With ωB97M-V//ωB97X-D3(BJ), we obtain for the complex of Hf(CH$_{3}$)$_{3}$F with Al(CH$_{3}$)$_{2}$F formed when Hf(CH$_{3}$)$_{2}$F$_{2}$ and Al(CH$_{3}$)$_{3}$ exchange ligands in the gas phase (singlet) (remark: not checked against measurements) an enthalpy change from the free reactants at 298 K of -77.8 kJ/mol.
With CCSD(T) with a fixed core hole on r2SCAN+rVV10 geometries, we obtain for a Si atom (bonded to 2 H and 2 C) of gaseous dimethylsilane (SiH2Me2) (isolated molecule) a Si 2p3/2 binding energy shift relative to Si bonded to 4 H in gas-phase SiH$_{4}$ of -0.79 eV.
With r2SCAN meta-GGA, we obtain for Si$_{\mathrm{S}}$ in zinc-blende ZnS (remark: this charge state isn't settled) a silicon Bader net charge at a total defect charge of +2 of 0.71 e and a silicon Bader net charge at a total defect charge of +1 of -0.12 e.
With r2SCAN+rVV10, we obtain for a capacitor at V = 0 (film: wurtzite Al$_{0.67}$Sc$_{0.33}$N (0001), both electrodes: TiN (111) with Ti termination) (8 cation planes thick, ordered alloy with zigzag chains of the rarer cation, rock-salt TiN strained to fit the film, single domain, with Mg in place of all the outermost cations at its top interface, polarized away from the top interface, planes counted from the interface that the polarization points away from) (remark: not checked against measurements; the electrode is strained by up to 5.6%) a plane-resolved DOS at E = E$_{F}$ in cation plane no. 1 of 0.011 per eV per cation, a plane-resolved DOS at E = E$_{F}$ in cation plane no. 2 of 0.0012 per eV per cation, a plane-resolved DOS at E = E$_{F}$ in cation plane no. 3 of 0.00026 per eV per cation, a plane-resolved DOS at E = E$_{F}$ in cation plane no. 4 of 6.2e-05 per eV per cation, a plane-resolved DOS at E = E$_{F}$ in cation plane no. 5 of 0.00022 per eV per cation and a plane-resolved DOS at E = E$_{F}$ in cation plane no. 6 of 0.0011 per eV per cation.
Calculations on the ligand transfer F* + B(CH3)3 → CH3* + BF(CH3)2, which hands CH3 to a top Al atom (originally bonded to 6 F) on six-coordinate site of α-AlF$_{3}$(01$\bar{1}$2) (1.92 nm² cell) with HSE06-D3(BJ)//r2SCAN+rVV10 (remark: not checked against measurements) yield an adsorption energy of the reactant in the initial state, negative when bound of -0.63 eV, an energy change of reaction, separated reactants to products after desorption of 0.45 eV, a ΔE from separated reactants to adsorbed products, prior to desorption of -0.71 eV and a desorption energy (E$_{des}$) of the gas-phase product of 1.16 eV.
Calculations on an N vacancy close to the Si$_{3}$N$_{4}$/GaN interface for the two polar orientations of GaN (1.4 Å into the GaN from interface 1, the Ga face, (0001), of GaN against Si3N4) with HISS (remark: one site in one model; the same calculation in HSE06 missed its lab check) yield a trap energy E$_{T}$ − E$_{V}$ for the +3/+1 transition, with respect to the GaN valence band of 0.86 eV.
With r2SCAN+rVV10, we obtain for the reaction Si-OH + CH3OH → Si-OCH3 + H2O of one molecule with one Si-OH bond in amorphous SiO$_{2}$ network averaging 1/6 OH group per Si atom (model stoichiometry Si$_{36}$O$_{75}$H$_{6}$) (at one 1.61 Å bond picked as typical, with the attacked Si bonded to 4 O, and the leaving O to 1 H and 1 Si at an angle of 122° to the bond) (remark: the glass is a bond-switching model; the highest of 2 saddles) a ZPE(TS) − ZPE(free gas) − ZPE(empty glass) of 0.11 eV.
With DFT (PBEsol), we obtain for Ti on the Co site at the Σ5 (310)[001] symmetric tilt GB in CaF₂-type CoSi$_{2}$ (1.12 solute atoms per nm²) (remark: not checked against measurements; a lower structure may exist; a lower, rearranged form isn't counted) a lowest segregation energy relative to the same kind of site in bulk CoSi$_{2}$ (negative if bound) of -1.86 eV.
With HSE06 hybrid DFT, we obtain for a Ga vacancy near the interface between Al$_{2}$SiO$_{5}$ and GaN(0001) (0.8 Å into the GaN from interface 1, the Ga face, (0001), of GaN against Al2SiO5, at a site bonded to 3 N + 1 O) (remark: one site in one model; a metastable level; a broken-symmetry spin state; this method missed its lab check) a (0/-1) charge transition level above the a-Al$_{2}$SiO$_{5}$ VBM of 2.09 eV and a thermodynamic transition level (0/-1), energy below the conduction band minimum of amorphous Al$_{2}$SiO$_{5}$ of 3.63 eV.
With r2SCAN meta-GGA, we obtain for vacancy-assisted iridium migration in hafnium [P6$_{3}$/mmc, No. 194] (on Hf's site, paired with a vacancy of Hf) (remark: this method missed its lab check on differences between solutes) an activation energy of diffusion with equilibrium vacancies of 3.31 eV and an activation energy of diffusion at a fixed vacancy concentration of 0.79 eV.
With RPBE, we obtain for diffusion of the pair of substitutional Ti and a vacancy on Al sites along the Σ3 (112)[1-10] symmetric tilt grain boundary in L12 Al3Sc (remark: not checked against measurements) a migration barrier E$_{m}$, [1$\bar{1}$0] direction of 2.14 eV and a migration barrier E$_{m}$, [11$\bar{1}$] direction of 2.03 eV.
Calculations on the band of the bend of CH bonded to two C and Ir (mixed with the rock of CH2 bonded to two C; the 8th highest in wavenumber of 8 such; one mode per cell) at the reacting site after the step O-H* + Ir(EtCp)(cod) → O-Ir(cod)* + EtCpH (cod = 1,5-cyclooctadiene) on Q³ α-cristobalite SiO$_{2}$(101) surface (4.9 SiOH nm⁻²) (1.6 nm² cell) with DFT (PBEsol) (remark: not checked against measurements; another conformer than in r2SCAN+rVV10; the product may have lower forms) yield an infrared band strength per cell for out-of-plane polarisation of 2.9 km/mol.
Calculations on the recoil ejection of Cl from the surface of AlN(0001), with NH2 on three in four of the top Al atoms and NH3 on the rest, then modified (NH2 replaced by Cl: 1.0 per nm²) (kick along the outward normal to the Cl atom, which has 1 Cl-Al bond to the surface and lies 0.22 Å below the highest atom, 1.00 nm² cell at 0 K, one trajectory after a recoil of 6.736 eV) with r2SCAN molecular dynamics yield a site-projected magnetic moment of the Cl (atomic spheres) at 68.78 fs of 0.00 Bohr magnetons.
With DD-r2SCAN, we obtain for Ga$_{\mathrm{Si}}$–In$_{\mathrm{Si}}$ in silicon (net spin 0 μB at charge 0 and 1 μB at charge -1) (remark: from an extrapolated curve; such barriers missed their lab check, and real ones can be far lower) a classical barrier for electron capture at charge state 0 (configuration-coordinate diagram) of 0.11 eV.
Calculations on Cd on Ir's site in IrAl [Pm-3m] with r2SCAN meta-GGA yield a partial charge on cadmium from Bader analysis of -0.36 e, a Cd magnetic moment of 0 Bohr magnetons, a relaxation volume of 6.6 Å3, a shortest Cd-Al interatomic distance of 2.65 Å and a shortest Cd-Ir interatomic distance of 3.00 Å.
With PBEsol on HSE06 geometries, we obtain for Al$_{\mathrm{Hf}}$–La$_{\mathrm{Hf}}$ in ordered Hf$_{0.5}$Zr$_{0.5}$O$_{2}$ [Pc, No. 7] (polar orthorhombic phase, Hf and Zr in alternate (001) planes, charge -1, spin 1/2, about C1 symmetry, nucleus: Zr with 7 O at 2.06 to 2.29 Å, 3.55 Å from the atom with the most spin) (remark: this charge is never the stable one) a ⁹¹Zr quadrupole coupling constant C$_{Q}$ of -27.1 MHz and a Voronoi spin population of the atom of -0.001 electrons.
Calculations on an O atom (bonded to 1 Ga and 2 Zn; 2.92 Å from the defect) at an O vacancy (charge +2; the missing O was bonded to 1 Ga and 2 Zn; nearest metals Zn at 1.7 Å, Ga at 2.6 Å, Zn at 3.1 Å, Zn at 3.2 Å and Ga at 3.3 Å) in amorphous Ga-Zn-O with Ga:Zn = 1:2 with r2SCAN meta-GGA (remark: not checked against measurements; a learned potential made the glass; without the cell's charged background, about 0.2 eV higher per unit of positive charge; with the core hole its sign may differ) yield an initial-state chemical shift of the O 1s binding energy from its mean in the defect-free film of -0.12 eV and an O 1s binding energy shift in the initial-state approximation, relative to the same atom without the defect of 0.41 eV.
With LAK on r2SCAN geometries, we obtain for an O atom (bonded to 4 In; 1.75 Å from the defect) at interstitial H (charge -1; as a hydroxyl; nearest metals In at 2.3 Å, In at 2.6 Å, In at 2.7 Å, In at 2.9 Å and In at 3.0 Å) in amorphous In$_{2}$O$_{3}$ (remark: such values missed their lab check; a learned potential made the glass; metals trap two of the electrons, and in HSE06 such forms are almost never as stable as charge +1; includes a lasting rearrangement of the glass) a ¹⁷O quadrupole coupling constant (C_Q) of -2.05 MHz.
Calculations on an O atom (neighbours In at 2.08 Å (which has 5 O), In at 2.15 Å (6 O), In at 2.16 Å (6 O); 2.51 Å from the defect) at interstitial H (charge -1; as H on metal; nearest metals In at 1.9 Å, Zn at 2.0 Å, In at 2.2 Å, In at 3.2 Å and In at 3.2 Å) in amorphous In-Zn oxide (In:Zn = 1:2) with LAK on r2SCAN geometries (remark: such values missed their lab check; a learned potential made the glass; usually not the lowest form at this charge) yield a ¹⁷O quadrupole coupling constant (C_Q) of 5.31 MHz and an asymmetry parameter of the nuclear quadrupole interaction of 0.45.
Calculations on the reaction NH* + O* → OH* + N* on Al/Cu-terminated θ-CuAl2(101) with harmonic transition-state theory on optB88-vdW//rev-vdW-DF2 (remark: the same calculation in rev-vdW-DF2 missed its lab check on barriers) yield a log10 of the forward rate constant in s⁻¹ at 200 °C, per site at unit coverages of -1.4, a log10 of the forward rate constant in s⁻¹ at 300 °C, per site at unit coverages of 1.1 and a log10 of the forward rate constant in s⁻¹ at 400 °C, per site at unit coverages of 2.9.
With LAK on r2SCAN geometries, we obtain for an O atom (neighbours Ga at 1.85 Å (which has 3 O), Zn at 1.99 Å (4 O), In at 2.22 Å (6 O); 2.9 Å from the defect) at an O vacancy with one H 3.6 Å away (charge 0; as H on metal; the missing O was bonded to 3 In and 1 Ga; the metals nearest to the vacant site are Zn at 1.7 Å, Ga at 1.8 Å, In at 2.5 Å, Zn at 2.9 Å and Zn at 3.5 Å) in amorphous 3:1:2 indium-gallium-zinc oxide (remark: not checked against measurements; a learned potential made the glass; this form is never the stable one in HSE06) a Fermi contact coupling A$_{iso}$ of ¹⁷O of -53.0 MHz, a ¹⁷O hyperfine principal value (smallest in magnitude) of -42.6 MHz, a principal ¹⁷O hyperfine coupling constant of intermediate magnitude of -43.0 MHz and a principal ¹⁷O hyperfine coupling constant of largest magnitude of -73.4 MHz.
With r2SCAN on HSE06 geometries, we obtain for Mg$_{\mathrm{Si}}$–P$_{\mathrm{C}}$ in 4H-silicon carbide (4H polytype, charge +1, spin 1, on the quasi-cubic site of C and the quasi-cubic site of Si, about Cs symmetry, nucleus: Si with 4 C at 1.85 to 1.88 Å, 1.85 Å from the atom with the most spin, mean of 2 alike, the lower in isotropic coupling's size of 2 such) a Voronoi spin population of the atom of -0.002 electrons.
With RPBE on rescaled r2SCAN geometries, we obtain for a freestanding 1.13-nm-thick (112)-oriented thin film of niobium arsenide [I4$_{1}$md, No. 109] (10 atomic layers, unlike faces with the top one Nb-terminated, with 3.2 N atoms/nm² adsorbed in an ordered layer on the top face) (remark: this method missed its lab check on elements' work functions) an average work function of the top and bottom surfaces of 4.54 eV.
Calculations on a Ga atom (bonded to 4 O; 2.39 Å from the defect) at interstitial H (charge +1; as a hydroxyl; nearest metals Ga at 2.4 Å, Ga at 2.5 Å, Ga at 2.6 Å, Zn at 2.9 Å and Zn at 3.1 Å) in amorphous Ga-Zn oxide (Ga:Zn = 1:1) with HSE06 on r2SCAN geometries (remark: such values missed their lab check; a learned potential made the glass; includes a lasting rearrangement of the glass) yield a quadrupole interaction constant C_Q of the ⁷¹Ga nucleus of -26.9 MHz.
Calculations on an O dangling bond (backed by one Si) with added H near the interface of SiO2 on Si(111) (model 2) (0.7 Å into the amorphous SiO2 from interface 2) with r2SCAN meta-GGA (remark: one site in one model; this method missed its lab check) yield a bond length O-H (q = 0) of 0.966 Å, a harmonic O-H stretching-mode wavenumber (q = 0) of 3724 cm⁻¹, an anharmonic O–H stretching frequency, charge state 0 of 3526 cm⁻¹, a harmonic O-D stretching-mode wavenumber in the 0 charge state of 2711 cm⁻¹ and an anharmonic O–D stretching-mode wavenumber (q = 0) of 2606 cm⁻¹.
Calculations on oxygen vacancy near the a-ZrO$_{2}$/a-SiO$_{2}$ interface (4.7 Å into the amorphous ZrO2 from interface 2, at a site bonded to 2 Zr) with HSE06 hybrid DFT (remark: one site in one model) yield a total spin magnetisation in charge state +2 of 0.00 Bohr magnetons and a shortest Zr-Zr distance across the vacancy in charge state +2 of 5.44 Å.
With HSE06 ΔSCF on r2SCAN+rVV10 geometries, we obtain for an N atom (in C5H9N2, which has no bond to the surface; bonded to 3 C; one of 2 alike) of reacted 1,3-dimethylimidazol-2-ylidene (turned into C5H9N2 (with H from the slab, with no bond to the surface)) on hydroxylated (001) surface of anatase TiO$_{2}$ with 4.7 terminal OH groups per nm² (coverage 0.78 per nm²) (remark: the real surface's full reconstruction is left out; other products may be lower) a binding energy E$_{b}$ of the nitrogen 1s level with respect to the vacuum level of the surface without adsorbates (calibrated to one measured line) of 407.97 eV.
With HSE06 hybrid DFT, we obtain for Rh$_{\mathrm{Ta}}$ in tantalum(V) nitride [Cmcm, No. 63] (on the 8f site with 6 N neighbours at a mean 2.09 Å) (remark: less sure for a partly filled d or f shell; a charge may not be stable; an unsure finite-size correction) a (+4/+5) thermodynamic transition level above the valence band edge of 0.19 eV and a (+4/+5) thermodynamic transition level below the conduction band edge of 2.08 eV.
Calculations on vacancy-assisted germanium migration in tantalum hemicarbide [P$\bar{3}$m1, No. 164] (on Ta's site, paired with a vacancy of Ta) with PBEsol on r2SCAN geometries (remark: not checked against measurements) yield a solute–vacancy binding enthalpy at 0 K (positive when the pair is bound) of 1.39 eV.
Calculations on the reaction MoCp(CO)2(NO)* → Mo(CO)2(NO)* + (Cp)* on Mo(321) precovered with 6.6 CO per nm² (1.67 nm² cell) with RPBE//rev-vdW-DF2 (remark: the layer rearranges into a higher form than its reference, and a lower one may exist; only an estimate, as no saddle converged; the clean surface's value is doubtful) yield a difference in gas-referenced transition-state energy between the covered and clean surfaces (covered − clean) of 3.97 eV.
Calculations on Hf$_{\mathrm{Ga}}$ in gallium phosphide (charge +1, atom: P with 3 Ga at 2.39 Å and 1 Hf at 2.49 Å, 2.5 Å from the defect) with PBEsol ΔSCF on r2SCAN geometries (remark: such values missed their lab check, which had only other elements; one k-point can split like atoms by about 0.3 eV) yield an E$_{B}$(P 2p) − E$_{B}$(P 2p, perfect crystal) of 0.13 eV.
Calculations on Ti$_{\mathrm{Hf}}$–O$_{\mathrm{i}}$ in baddeleyite-type hafnium oxide (charge +1, spin 1/2, about C1 symmetry, nucleus: O with 3 Hf at 2.04 to 2.13 Å and 1 O at 2.33 Å, 2.33 Å from the atom with the most spin) with r2SCAN on HSE06 geometries yield an e²qQ/h for ¹⁷O of 0.98 MHz and a Voronoi spin population of the atom of 0.094 electrons.